Simulation summary

1. a free-standing (010) film of 6 cation layers cut from monoclinic (P21/c) ZrO2, with 4 H2O taken up on each face per 27 Å² cell: r2SCAN+rVV10 (remark: not checked against measurements) average Bader charge of surface H2O not bonded to any cation 0.00 e